DFT results

| Crystal | Case | Method | Remark | sum of the net atomic Bader charges over the adsorbate [e] | Change in surface work function due to the adsorbate [eV] |
|---|---|---|---|---|---|
| AlMe2(OiPr) adsorbed on Ru(0001), with a full layer of H in fcc hollows | associative (non-dissociative) adsorption at 0.99 nm⁻² | r2SCAN+rVV10 | at best metastable, as a reacted form is lower in r2SCAN+rVV10 | 0.02 | -0.11 |